Computed values

## clean TiN(100) surface, reaction MoCl5 → MoCl4* + Cl* at a full inhibitor layer of isopropanol (bound by iPrOH → C3H7O* + ½ H2; 5.0 per nm²), lateral cell area 1.78 nm², under 10 Pa of gas
transition-state theory on r2SCAN+rVV10 results
remark: not checked against measurements; each molecule is taken to wait as the bound ion; from a constrained structure, not a true saddle; the adsorbed precursor is ionized, so this holds only at about one per cell; with estimated vibrations
Arrhenius activation energy of the reaction from the adsorbed state at 400 °C: 0.17 eV
log10 A (s⁻¹), reaction from the adsorbed state, 400 °C: 10.8
lg(k/s⁻¹) for the reaction starting from the adsorbed state, 400 °C: 9.5
log10 of the site-normalized forward reaction rate in s⁻¹ at 400 °C, treating the reaction as irreversible: 4.1

## amorphous SiO2 with 4.1 OH per nm², reaction C4H11O2Si* + H2O → C4H12O3Si + H* at a full inhibitor layer of butyltrihydroxysilane (bound by Si(nBu)(OH)3 + H* → SiC4H11O2* + H2O; 2.8 per nm²), 1.45 nm² cell, gas at 10 Pa
transition-state theory on rev-vdW-DF2//r2SCAN+rVV10 results
remark: r2SCAN+rVV10 missed its lab check on layers' densities and losses; one patch of a glass that a learned potential made; the slab has a lower form
log10 of the net turnover frequency in s⁻¹ at 150 °C, neglecting competing reactions: -10.6
log10 of the net turnover frequency in s⁻¹ at 250 °C, neglecting competing reactions: -8.6
log10 of the net turnover frequency in s⁻¹ at 350 °C, neglecting competing reactions: -7.2
log10 of the net turnover frequency in s⁻¹ at 450 °C, neglecting competing reactions: -6.2

## bare W(110), reaction HfCl4 → HfCl3* + Cl* at a full inhibitor layer of acetone (bound by acetone → C3H5O* + ½ H2; 4.7 per nm²), 1.48 nm² cell
r2SCAN+rVV10 results
interatomic distance between the reacting hafnium and chlorine atoms at the transition state: 3.34 Å
interatomic distance between the reacting chlorine and tungsten atoms at the transition state: 2.46 Å

## amorphous WO3 with 4.1 OH per nm² (a model of tungsten's native oxide), carrying the product of Ru(PhEt)(Et-chd) → Ru(PhEt)* + Et-chd, reaction Ru(PhEt)* + H2 → RuH(PhEt)* + H* (with that H on an atom that held the fragment), 1.46 nm² periodic slab model
rev-vdW-DF2//r2SCAN+rVV10 results
remark: not checked against measurements; a lower path may exist; its electronic state is in doubt; one patch of a glass that a learned potential made; the precursor's own reaction is doubtful
activation barrier from the adsorbed state: 0.46 eV
apparent barrier (transition state vs. separated reactants): 0.35 eV

## bare Cu(111), bis(ethylcyclopentadienyl)ruthenium adsorbed on a full inhibitor layer of 1,2,4-triazole (bound by triazole → C2H2N3* + ½ H2; 5.4 per nm²), 1.48 nm² cell
transition-state theory on r2SCAN+rVV10 results
remark: not checked against measurements; with estimated vibrations
Arrhenius desorption activation energy of the intact molecule at 250 °C: 0.65 eV
log10 of the desorption prefactor of the molecularly adsorbed species in s⁻¹ at 250 °C: 18.2
log10 k_des (k_des in s⁻¹) for desorption of the intact molecule at 150 °C: 10.5
log10 k_des (k_des in s⁻¹) for desorption of the intact molecule at 250 °C: 12.0
log10 k_des (k_des in s⁻¹) for desorption of the intact molecule at 350 °C: 13.0

## hydroxylated monoclinic HfO2(-111) surface with 2.3 terminal and 2.3 bridging OH groups per nm², reaction Ru(tmm)(CO)3 → Ru(tmm)(CO)2* + CO (Ru(tmm)(CO)3 = tricarbonyl(trimethylenemethane)ruthenium) at a full inhibitor layer of (dimethylamino)trimethylsilane (bound by SiMe3(NMe2) + H* → SiC3H9* + C2H7N; 3.1 per nm²), 1.31 nm² periodic slab model
optB88-vdW//r2SCAN+rVV10 results
remark: not checked against measurements; from a constrained structure, not a true saddle
apparent barrier (transition state vs. separated reactants): 4.32 eV
activation barrier from the adsorbed state: 4.87 eV
ΔE_TS = E_TS(with inhibitor) − E_TS(without inhibitor), best site on each surface: 3.82 eV

## Ru(0001) + (2×2)-O_hcp at θ = 1/4, tetrakis(dimethylamido)hafnium adsorbed on a full inhibitor layer of (dimethylamino)trimethylsilane (bound by SiMe3(NMe2) → SiC3H9* + C2H6N*; 1.1 per nm²), less one molecule per cell,, 1.76 nm² periodic slab model
transition-state theory on optB88-vdW//r2SCAN+rVV10 results
remark: not checked against measurements; with estimated vibrations
Arrhenius desorption activation energy of the intact molecule at 250 °C: 2.63 eV
log10 k_des (k_des in s⁻¹) for desorption of the intact molecule at 150 °C: -8.8
log10 k_des (k_des in s⁻¹) for desorption of the intact molecule at 250 °C: -2.8
log10 k_des (k_des in s⁻¹) for desorption of the intact molecule at 350 °C: 1.2

## hydroxylated hexagonal La2O3(0001) (10.0 OH/nm²), reaction O-H* + HfCp(NMe2)3 → O-Hf(C5H5)(NMe2)2* + HNMe2 (HfCp(NMe2)3 = (cyclopentadienyl)tris(dimethylamido)hafnium), 1.20 nm² periodic slab model
HSE06-D3(BJ)//r2SCAN+rVV10 results
remark: r2SCAN+rVV10 missed its lab check on barriers; includes a rearrangement of the surface; the slab has a lower form; the surface has many forms, and lower ones may exist
activation barrier from the adsorbed state: 0.30 eV